Simulation summary

Compound & Method & Remark & Thermochemical threshold at 0 K [eV] \\
\hline
dissociative electron ionisation of an isolated SiHClBrI molecule giving neutral SiHBrI, Cl⁺ and 2 outgoing electrons & ωB97M-V//ωB97X-D3(BJ) & not checked against measurements & 17.59 \\